Task: estimate the PET-OMAD-S (machine-learned potential) result for a sheet of GaInSSe.
Answer: formation energy -0.5 eV/atom

Task: estimate the r²SCAN+D3(BJ) result for Al4CdMgO8 (space group F-43m, No. 216) (remark: doubtful: it includes the strain energy of another functional's geometry).
Answer: formation energy -3.0 eV/atom

Q: What does PET-OMat-S (machine-learned potential) give for BiLaSr (space group I4/mmm, No. 139)?
A: The formation energy is -0.7 eV/atom.

Q: What does PBE give for MgTe4Zn3 (space group I-42m, No. 121) (remark: doubtful: it includes the strain energy of another functional's geometry)?
A: The formation energy is -0.5 eV/atom.

Q: What does MACE-MPA-0+D3(BJ) (machine-learned potential) give for P7SbSn4Zn4 (space group P1, No. 1)?
A: The formation energy is -0.1 eV/atom.

Q: What does SevenNet-0+D3(BJ) (machine-learned potential) give for a sheet of Ga5InTe6 (space group Cm, No. 8) (1 layer)?
A: The formation energy is -0.2 eV/atom.

Task: estimate the revPBE+D3(BJ) result for Cd4SSe3 (space group P-43m, No. 215).
Answer: formation energy -0.6 eV/atom

Task: estimate the PET-OMat-S (machine-learned potential) result for Sn2Si3CGe4 (space group Cm).
Answer: formation energy 0.2 eV/atom

In the lab, GeO2 (phase not stated) shows a formation enthalpy of -580 kJ/mol, or -2 eV/atom (298 K).
Task: estimate the r2SCAN result for GeO2 (space group P6422).
Answer: formation energy -1.7 eV/atom

Q: What does PBE give for IrO4W (space group Cmmm, No. 65)?
A: The formation energy is -1.4 eV/atom.

Q: What does PBE give for Mn3VIn2B4 (space group Cm) (remark: doubtful)?
A: The formation energy is -0.2 eV/atom.

Q: What does PBEsol give for a sheet of NiO2Sn (remark: doubtful: it includes the strain energy of another functional's geometry)?
A: The formation energy is -0.9 eV/atom.

Q: What does PBEsol give for Al3Cu2Ir (space group Cmmm, No. 65)?
A: The formation energy is -0.5 eV/atom.

Q: What does PET-OMat-S (machine-learned potential) give for Ag2P2S5Te (space group Cm, No. 8)?
A: The formation energy is -0.1 eV/atom.

Task: estimate the MACE-MPA-0 (machine-learned potential) result for AlAs3In2 (space group I-4m2, No. 119).
Answer: formation energy -0.3 eV/atom

As measured, IrO2 (P42/mnm) has a formation enthalpy of -242 kJ/mol (tetragonal).
Q: What does LDA give for rutile IrO2?
A: The formation energy is -1.3 eV/atom.

Q: What does r2SCAN give for SnGe2O6 (space group C2)?
A: The formation energy is -1.7 eV/atom.

Q: What does PET-OMat-S+D3(BJ) (machine-learned potential) give for BiSbTe3 (space group P2/m, No. 10)?
A: The formation energy is -0.2 eV/atom.

Q: What does PBE give for TiTaNbAl9 (space group Cm) (remark: doubtful: it includes the strain energy of another functional's geometry)?
A: The formation energy is -0.4 eV/atom.

Q: What does MACE-MPA-0 (machine-learned potential) give for Ge5Mn6SnY (space group P-6m2, No. 187)?
A: The formation energy is -0.3 eV/atom.

Q: What does PBE give for Al2LiNi (space group Fm-3m, No. 225)?
A: The formation energy is -0.5 eV/atom.

Q: What does PBE give for GeHfO8Si2 (space group P2_1, No. 4) (remark: doubtful: it includes the strain energy of another functional's geometry)?
A: The formation energy is -2.5 eV/atom.

Task: estimate the PBE+D3(BJ) result for Se6Sn2Ti (space group C2/m, No. 12).
Answer: formation energy -0.6 eV/atom

Task: estimate the PBE result for CdHgSTe (space group P3m1) (remark: doubtful: it includes the strain energy of another functional's geometry).
Answer: formation energy -0.2 eV/atom